Simulation summary

Within optPBE-vdW, Sr3Ba3Se2Te4 (space group #5) is found to have a harmonic mean of the directional hole effective masses of 0.418 m_e and a ΔE_mix vs. Immm Sr3SeTe2 and Immm Ba3SeTe2 of 12.30 meV per atom.

SrMn2F6 (space group P-31m) was studied in r²SCAN (remark: doubtful), where its harmonic mean of the directional hole effective masses equals 5.803 m_e.

BaCaAg2Te2F2 (space group P4mm) was studied in r²SCAN, where its harmonic mean of the directional hole effective masses equals 0.512 m_e.

lanthanum palladium phosphide (LaPdP) (space group #216) was studied in SCAN+rVV10, where its harmonic mean of the directional hole effective masses equals 0.207 m_e.

FrRbKNaOBr2 (space group Imm2) was studied in GGA-PBEsol (remark: doubtful), where its harmonic mean of the directional hole effective masses equals 2.345 m_e.

LuSb2O4Cl (space group #123) was studied in r²SCAN, where its harmonic mean of the directional hole effective masses equals 0.809 m_e.

Within revTPSS, Bi3YO4Se2 (space group #38) is found to have a harmonic mean of the directional hole effective masses of 0.498 m_e.

BeCaPH (space group #156) was studied in GGA-PBEsol, where its harmonic mean of the directional hole effective masses equals 0.354 m_e, its G_Hill equals 62.66 GPa, its polycrystalline Young's modulus (Hill) equals 147.0 GPa, its C11 equals 193.9 GPa and its C12 equals 45.24 GPa.

Within GGA-PBEsol, In3P2As (space group Imm2) (remark: doubtful: the gap is so narrow that the bands may be inverted) is found to have a harmonic mean of the directional hole effective masses of 0.056 m_e.

francium lithium sulfide (FrLiS) (space group #63) was studied in r²SCAN, where its harmonic mean of the directional hole effective masses equals 1.384 m_e.

Within r²SCAN+rVV10, BeCd4Se2Te3 (space group #44) is found to have a harmonic mean of the directional hole effective masses of 0.268 m_e.

lead bismuth fluoride (PbBiF5) (space group #15) was studied in TASK (remark: doubtful), where its harmonic mean of the directional hole effective masses equals 0.655 m_e.

ZnAg2SiSSe3 (space group #8) was studied in BEEF-vdW, where its harmonic mean of the directional hole effective masses equals 0.800 m_e.

Within TASK, scandium gallium aluminum nitride (ScGa2AlN4) (space group #10) (remark: doubtful) is found to have a harmonic mean of the directional hole effective masses of 0.601 m_e.

BaY2O4 (space group Fd-3m) was studied in r²SCAN+D3(BJ)-ATM, where its harmonic mean of the directional hole effective masses equals 1.424 m_e.

Within M11-L, Ba2AlAsO6 (space group Fm-3m) (remark: doubtful) is found to have a harmonic mean of the directional hole effective masses of 1.126 m_e.